Calculated properties

elementary step CH<sub>2</sub>NC* → CHNC* + H* on the Ni-terminated (100) surface of δ-Ni<sub>2</sub>Si (axes b < a < c)
functional: optB88-vdW//rev-vdW-DF2
remark: not checked against measurements
ΔE<sub>rxn</sub> (species adsorbed separately): 0.60 eV

In in place of one Si atom in the top plane of the Si-terminated NiSi2(111) surface
functional: RPBE on rescaled rev-vdW-DF2 geometries
remark: the same calculation in rev-vdW-DF2 missed its lab check on pure metals
substitution energy of In for Si (In referenced to gas-phase InH<sub>3</sub> minus 3/2 H<sub>2</sub>, Si to solid Si): -1.82 eV
energy of segregation from the corresponding site 4.6 Å deep to this site (negative if favorable): -1.07 eV

Al(N(CH<sub>3</sub>)<sub>2</sub>)2Cp adsorbed on the Al/Rh-terminated RhAl(110) surface
functional: detailed balance with unit sticking on r²SCAN+rVV10//rev-vdW-DF2
remark: the same calculation in rev-vdW-DF2 missed its lab check on binding energies; some starts fell apart, so it may be short-lived
log10(k<sub>des</sub>/s⁻¹) at 200 °C: -13.1
log10(k<sub>des</sub>/s⁻¹) at 300 °C: -7.0
log10(k<sub>des</sub>/s⁻¹) at 400 °C: -2.7

transition state for protolytic elimination of HCl from MoCl<sub>4</sub> + HN(CH<sub>3</sub>)<sub>2</sub> to form Mo(N(CH<sub>3</sub>)<sub>2</sub>)Cl<sub>3</sub> in the gas phase, along the triplet reaction coordinate
functional: ωB97X-D3(BJ)
breaking Mo–Cl bond length: 2.77 Å
Mayer bond order (MBO) of the Mo–Cl bond being broken: 0.38
breaking H–N bond length: 1.77 Å
Mayer bond order (MBO) of the H–N bond being broken: 0.08
Mo-N distance (forming bond): 1.95 Å
MBO(Mo···N) for the bond being formed: 0.94